DFT results

the gas-phase reaction Te(OSiMe3)2 → Te(OSiMe3) + OSiMe3 was studied in PBE0-D3(BJ), where its Te-O distance to the leaving ligand in the reactant equals 1.937 Å, its total Wiberg-Mayer bond order to the leaving ligand equals 0.81, its relaxed force constant of the bond that breaks equals 334 N/m, its Bader charge on the leaving ligand in the reactant equals -0.57 e and its electronic dissociation energy to unrelaxed fragments equals 310 kJ/mol. Within r2SCAN+rVV10, the band of the bend of OH bonded to two Hf (the 2nd highest in wavenumber of 5 such; 2 modes per cell) on amorphous HfO2 with a surface OH density of 6.7 nm⁻² (cell covering 1.2 square nanometres) (remark: such values missed their lab check in r2SCAN+rVV10; one small patch, and a learned potential made the glass) is found to have a harmonic wavenumber of the band's lowest mode of 926 cm-1, a harmonic wavenumber of the band's highest mode of 956 cm-1, a harmonic wavenumber (as seen by a field normal to the surface) of 927 cm-1 and a harmonic wavenumber (as seen by a field parallel to the surface) of 935 cm-1.